Simulation summary

Within PBEsol on r²SCAN+rVV10 geometries, an isolated slab with 8 metal-atom layers built from bulk ferroelectric Pca21 ZrO2 in the (101) orientation (polar axis c, with 1 × (O replaced by 2 Cl) on each face per 37 Å² cell, faces named by its polarization as cut) (remark: not checked against measurements; the film left that phase as it relaxed, and what it became depends on the search; the bare film is only metastable) is found to have a ΔE per O → 2 Cl exchange vs. the bare slab (HCl in, H2O out, negative if favorable) of -2.975 eV.
Within PBE0-D3(BJ)//ωB97X-D3(BJ), the gas-phase ligand exchange Rh(CH2CHCH2)3 + Zn(C2H5)2 → Rh(CH2CHCH2)2(C2H5) + Zn(CH2CHCH2)(C2H5) (remark: not checked against measurements) is found to have an enthalpy of reaction at 298 K of 52.9 kJ mol⁻¹.
Within r²SCAN on HSE06 geometries, a complex of Zr at the Hf position and C at the O position in baddeleyite-type hafnium dioxide (charge +3, spin 1/2, on the O site with 3 Hf at a mean 2.08 Å, about C1 symmetry, nucleus: Hf with 6 O at 2.06 to 2.19 Å and 1 C at 2.31 Å, 2.31 Å from the atom with the most spin) is found to have a ∫(ρ↑ − ρ↓) dV over the atom's Voronoi cell of 0.090 electrons.
A complex of Te at the As position and Be at the Ga position in CuAu-type In0.5Ga0.5As (In and Ga in alternate (001) planes (the real alloy is mostly random), charge 0) was studied in r2SCAN meta-GGA, where its q_Bader(As) averaged over 2 atoms 2.9 Å from the defect center equals -0.96 e, its As Bader charge (one atom, 3.0 Å from the defect center) equals -0.97 e, its Ga Bader charge (one atom, 3.5 Å from the defect center) equals 0.66 e, its q_Bader(In) averaged over 2 atoms 3.5 Å from the defect center equals 0.70 e, its q_Bader(Ga) averaged over 2 atoms 4.2 Å from the defect center equals 0.68 e and its In Bader charge (one atom, 4.3 Å from the defect center) equals 0.71 e.
Within r²SCAN+rVV10, CO adsorbed on bare TiC(100) (coverage 0.82 per nm², intact) is found to have a net QTAIM charge of the adsorbate of -0.59 e and an adsorbate-induced work function change of 0.13 eV.
Within r2SCAN meta-GGA, zinc-doped AlSb (F-43m) with a dopant concentration of 2.7×10²⁰ atoms/cm³ (1.56% of the aluminum replaced) (periodic array of neutral dopants, at the undoped r2SCAN+rVV10 lattice, no spin-orbit coupling) (remark: not checked against measurements) is found to have a conduction valley offset ΔEL from the band edge (undoped host) of 0.229 eV, a shift of the L-point conduction band valley relative to EC after doping of -0.005 eV, a height of the zone-center valley above the bottom of the conduction band in the pure host of 0.626 eV and a change in Γ-valley energy upon doping, measured from the conduction band edge of -0.005 eV.
Se at the N position in AlN (aluminium nitride) (charge 0, spin 1/2, about Cs symmetry, nucleus: N with 4 Al at 1.86 to 1.90 Å, 1.88 Å from the atom with the most spin, mean of 2 alike) was studied in HSE06 hybrid DFT, where its ¹⁴N A-tensor eigenvalue of smallest magnitude equals 33.7 MHz, its nitrogen-14 hyperfine interaction tensor eigenvalue with the middle absolute value equals 33.9 MHz, its principal ¹⁴N hyperfine coupling constant of largest magnitude equals 40.4 MHz and its core spin-polarisation contribution to the ¹⁴N Fermi contact term equals -1.41 MHz.
Within HSE06 on r²SCAN geometries, P-4m2 Si3Ge with 7.5×10²⁰ Mn atoms/cm³ occupying 6.25% of the Ge positions (ordered alloy, periodic array of neutral dopants, at the undoped r2SCAN lattice, no spin-orbit coupling) (remark: not checked against measurements; its carriers are neither clearly free nor bound) is found to have a theoretical eigenvalue gap between occupied and empty bands of the doped system on the k-mesh used of 0.102 eV.
Within binary-encounter-Bethe (BEB) theory on G0W0 levels//ωB97X-D3(BJ), gaseous GaCl3(OMe2) (name: trichloro(dimethyl ether)gallium) (remark: not checked against measurements) is found to have an electron-impact ionisation rate coefficient for Maxwellian electrons at kT = 2 eV of 3.4e-16 m³/s, an electron-impact ionisation rate coefficient for Maxwellian electrons at kT = 3 eV of 3.4e-15 m³/s, an electron-impact ionisation rate coefficient for Maxwellian electrons at kT = 5 eV of 2.5e-14 m³/s and an electron-impact ionisation rate coefficient for Maxwellian electrons at kT = 10 eV of 1.3e-13 m³/s.
A Ga atom (bonded to 4 O; 2.43 Å from the defect) at an O vacancy holding two H (charge +2; as one H on metal and a hydroxyl; the missing O was bonded to 1 In, 2 Ga and 1 Zn; nearest metals Ga at 1.8 Å, Ga at 2.3 Å, In at 2.4 Å, Zn at 2.8 Å and Ga at 3.4 Å) in amorphous indium gallium zinc oxide with an atomic ratio of In:Ga:Zn = 2:3:1 was studied in r2SCAN meta-GGA (remark: not checked against measurements; a learned potential made the glass; without the cell's charged background, about 0.2 eV higher per unit of positive charge; with the core hole its sign may differ), where its ΔEB(Ga 1s, initial state) with respect to the pristine-film Ga average equals 0.09 eV and its initial-state Ga 1s core-level binding energy shift relative to the same atom in the defect-free structure equals 0.67 eV.
Within r²SCAN+rVV10, the etch step (*Si)(*SiH)Si(OH)2 + H2O(g) → (*SiH)Si(OH)3 + *SiH (H2O breaking the Si-Si back bond; once the site has reacted with 1 H2O) on H-terminated Si(110) (one H per surface Si atom) (1.25 nm² cell) (remark: its k-points omit Γ, so the gap may be too wide) is found to have a theoretical thin-slab bandgap (before the etch step, surface states included) of 2.04 eV and a theoretical post-reaction thin-slab bandgap (products adsorbed, surface states included) of 2.11 eV.
MoCl5 on the Si-terminated (112) surface of tetragonal MoSi2 bearing 6.5 CH3 species per nm² (1.24 nm² cell) was studied in optB88-vdW//rev-vdW-DF2 (remark: the layer has a lower arrangement that the search missed; may include a further rebuilding of the surface; a rough estimate, and no saddle; the path's top lies elsewhere), where its penetration barrier through the adlayer, relative to the gas-phase molecule equals 0.25 eV.
Within r2SCAN meta-GGA, TiAl (titanium monoaluminide) (space group P4/mmm, No. 123) (L10 structure, in tension along [100], other stresses relaxed) (remark: run without spin, though a magnetic state lies lower at the highest stress) is found to have a true stress at 1% tensile strain of 1.36 GPa, a true stress at 2.5% tensile strain of 3.45 GPa, a true stress at 5% tensile strain of 6.91 GPa, a true stress at 7.5% tensile strain of 10.2 GPa, a true stress at 10% tensile strain of 13.0 GPa and a true stress at 12.5% tensile strain of 15.4 GPa.
Within HSE06 hybrid DFT, an O vacancy with added H near the interface of orthorhombic Hf0.5Zr0.5O2(100) on amorphous SiO2 (3.0 Å into the orthorhombic Hf0.5Zr0.5O2 from interface 1) (remark: one site in one model; includes a wider rearrangement of the stack; this method missed its lab check) is found to have an E(0/-1) − Ev, orthorhombic Hf0.5Zr0.5O2 of 5.05 eV.
Within r2SCAN meta-GGA, the bound B–vacancy pair, with the vacancy on the Zr site, in ZrN (zirconium mononitride) (space group Fm-3m, No. 225) (B next to 3 N) is found to have a d_min(B-N) of 1.52 angstrom and an off-centre distance of boron from the closest ideal zirconium site (vacated) of 1.00 angstrom.
Within r2SCAN meta-GGA, Cr diffusing interstitially in IrSi (iridium monosilicide) (space group Pnma, No. 62) (axes b < a < c) (remark: not checked against measurements) is found to have an energy barrier for migration parallel to [010] of 1.61 eV, a barrier to migration parallel to the (100) plane of 1.67 eV, a 3D migration barrier of 2.00 eV and a formation energy of the highest transition state for Cr migration, referenced to bulk Cr of 3.58 eV.